Simulation summary

monoclinic ordered In2.5Ga0.5N2As in Cm, neutral V_{In} (site 2 of 5), supercell size: 24 atoms, reference: pure elements by DFT-HSE06 (remark: doubtful: it includes the strain energy of another functional's geometry) => formation energy 4.4 eV
rhombohedral Nb6C3N in R3, neutral C_{N}, supercell size: 40 atoms, reference: pure elements by DFT-HSE06 (remark: doubtful: it includes the strain energy of another functional's geometry) => formation energy 1.1 eV
rhombohedral Fe3PtN in R-3m, P_{N}, 1 out of 7 by OFR2 (remark: doubtful: it includes the strain energy of another functional's geometry) => substitution energy 2.4 eV
tetragonal Fe2AlGe in P4/mmm, neutral Fe_{Al}, supercell size: 32 atoms, reference: pure elements by DFT-r2SCAN (remark: doubtful: the cells may be in different spin or electronic states, so their differences needn't come from the stated change) => formation energy 0.2 eV
(11-20) trigonal Rb2NaMnH6 surface in P-3m1, d_slab = 5.9 Å by rev-vdW-DF2 => largest spin moment on one atom 2.092 μB
MgAg12Sn3 in P4/mmm by r2SCAN-L => density of states within about 0.4 eV of the Fermi level 0.313 states/eV per atom
monoclinic CoPd4 in C2/m by HISS => spin polarisation near the Fermi level -56.55 %, largest spin moment on one atom 2.450 μB
(100) tetragonal Au3InSb2 surface in I4/mmm, d_slab = 5.9 Å by DFT-HSE06 => calculated band gap 0.0 eV
(11-20) rhombohedral Hf2S3 surface in R-3, d_slab = 9.1 Å by DFT-r2SCAN => work function 4.5 eV
γ-titanium aluminide, Rh_{Ti}, x_Rh = 6.25% by DFT (LDA) => density of states within about 0.4 eV of the Fermi level 0.901 states/eV per atom
cubic Pd4MgAl3 in Im-3m by DFT-r2SCAN => formation energy -0.9 eV/atom
CoO8Cl2, two-dimensional crystal by MS1 => ionization potential 8.1 eV
tetragonal ThP2S6 in P4_2/m by r2SCAN+SOC => formation energy -1.0 eV/atom
ilmenite-type zinc metatitanate in R-3, Hg_{Zn}, 1 out of 8 by DFT-r2SCAN => substitution energy 3.3 eV
(11-20) trigonal In2AlNAs2 surface in P3m1, d_slab = 5.9 Å by SG4 => ionization potential 4.8 eV
orthorhombic Sc2PbZrO6 in Pmn2_1, S_{O} (site 1 of 4), 1 out of 24 by DFT-HSE06 => substitution energy 3.6 eV